First-principles data

formula & space group & system & method & remark & result \\
\hline
Al$_3$VO$_6$ (aluminum vanadium oxide) & C2/c, monoclinic & - & r²SCAN+U & - & maximum atomic magnetic moment μ$_{max}$ 1.49 Bohr magnetons; saturation magnetic polarisation J$_s$ 0.00 T; min(E$_{non}$-FM) − E$_{FM}$ -67 meV per magnetic atom \\
Ni$_2$GeO$_4$ & Fd$\bar{3}$m, cubic & face: (3 1 1) & DFT (r2SCAN) & - & surface energy of the most stable (311) termination 1.74 J/m^2 \\
CsGe$_4$Nb$_{16}$Te$_{16}$ & P4/m, tetragonal & - & DFT (PBEsol) & - & net magnetization 0.0 μ_B/atom \\
Ga2HfO5 & Cmcm & - & DFT (r2SCAN) & - & net magnetization 0.0 μ_B/atom \\
Rb$_4$InHf$_2$SnTaO$_{12}$ & P3m1, trigonal & - & DFT (r2SCAN) & - & net magnetization 0.0 μ_B/atom \\
PdCu$_{47}$Ge$_6$ (palladium copper germanide) & P$\bar{6}$, hexagonal & - & DFT (r2SCAN) & - & formation energy 0.0 eV/atom \\
NbSi2P4 & P63/mmc & - & DFT (r2SCAN) & - & maximum atomic magnetic moment μ$_{max}$ 0.34 Bohr magnetons; saturation magnetic polarisation J$_s$ 0.05 T; magnitude of the spin polarization at the Fermi level 20 %; min(E$_{non}$-FM) − E$_{FM}$ 12.5 meV per magnetic atom \\
Zr$_2$Al$_4$C$_5$ (zirconium aluminum carbide) & R$\bar{3}$m, rhombohedral & - & DFT (r2SCAN) & - & compression modulus 193 GPa \\
Sm3Ge6N11 & P4bm & - & DFT (r2SCAN) & 4f moments left out & net magnetization 0.0 μ_B/atom \\
Ba$_3$BiO$_5$ (barium bismuth oxide) & Pmn2$_1$, orthorhombic & - & r²SCAN+rVV10 & - & compression modulus 68 GPa \\
Y$_2$GaVO$_6$ (yttrium gallium vanadium oxide) & P2$_1$/c, monoclinic & - & DFT (r2SCAN) & - & compression modulus 201 GPa \\
CsFeTi$_2$O$_6$ (cesium iron titanium oxide) & Immm, orthorhombic & - & a learned potential, on slabs that it relaxed and DFT didn't & - & ⟨γ⟩_Wulff (MLIP-relaxed slabs, not DFT-relaxed) 0.73 J/m^2; percentage area of the dominant form in the equilibrium habit, from slabs optimised with a machine-learned interatomic potential and not DFT 29 %; flatness of the equilibrium crystal shape from slabs relaxed with a machine-learning potential rather than DFT 1.58; Wulff shape elongation (MLIP-relaxed slabs, no DFT relaxation) 1.25; Wulff particle sphericity Ψ (surface slabs relaxed by a machine-learning force field, not DFT) 0.88 \\
intermetallic Ni$_9$RuCu$_2$ (20$\bar{2}$1) surface & P$\bar{3}$m1, trigonal & - & DFT (r2SCAN) & - & E$_{vac}$ − E$_F$ 4.9 eV \\
Pb3Ge2Se6 & R-3c & (11-23) surface & DFT (r2SCAN) & - & surface energy γ 0.2 J/m^2 \\
Sn$_2$Se$_3$ (tin selenide) & C2/m, monoclinic & - & r²SCAN+rVV10 & - & modulus of elasticity in shear 20 GPa; Young modulus 53 GPa \\
InAlO3 & Pnma & - & hybrid DFT (HSE06) & - & HSE06 conduction-band complexity factor 1; m$_e$* (HSE06, lightest direction) 0.31 m0; effective mass m* of electrons along the axis of largest mass from the HSE06 hybrid functional 0.39 m0; minimum same-k energy spacing from the lowest conduction band to the next near the conduction band minimum in HSE06 0.81 eV; assured Fermi surface complexity factor for electrons from HSE06 1; assured m*$_{DOS}$,e (HSE06) 0.34 m0 \\
CsLaTh$_2$O$_6$ (cesium lanthanum thorium oxide) & P2$_1$/m, monoclinic & (010)-oriented surface, atoms: as cut & HSE06, as a correction to r²SCAN & - & ionization energy (HSE06) 5.07 eV; depth of the HSE06 conduction band minimum below the vacuum level 0.61 eV \\
YAl$_4$N$_5$ (yttrium aluminum nitride) & P6$_3$mc, hexagonal & - & DFT (r2SCAN) & - & D$_{calc}$ 3.86 g/cm³; decomposition energy (negative if stable) 181 meV atom⁻¹; cohesive energy (E$_{coh}$) 5.76 eV/atom \\
ScTiN$_2$ (scandium titanium nitride) & I4$_1$/amd, tetragonal & (100)-oriented surface & RPBE & - & H adsorption energy (RPBE) 0.46 eV \\
Li2ZnGeS4 & Pmn21, orthorhombic & - & DFT (r2SCAN) & - & electron effective mass for density of states calculations 0.66 m0; density of states effective mass of holes m$_{dh}$ 2.06 m0; minimum CB to CB+1 separation ΔE$_{min}$ around the CBM 0.06 eV; m*$_e$ along the lightest axis 0.27 m0; electron effective mass in the heaviest direction 0.87 m0; abs(E$_c$↑ − E$_c$↓) 0.00 eV \\
LiAl$_2$O$_2$N & Cmc2$_1$, orthorhombic & - & r²SCAN+rVV10 & - & cell volume per atom 10 Å³ per atom \\
Hf$_8$CN$_4$ & R$\bar{3}$m, rhombohedral & - & DFT (r2SCAN) & - & formation energy -1.4 eV/atom \\
Ta5WCrC5(110) slab & P4/nmm, tetragonal & - & DFT (r2SCAN) & - & E$_{vac}$ − E$_F$ 4.0 eV \\
Ge & P6$_1$22, hexagonal & - & hybrid DFT (HSE06) & - & calculated E$_g$^dir 2.01 eV \\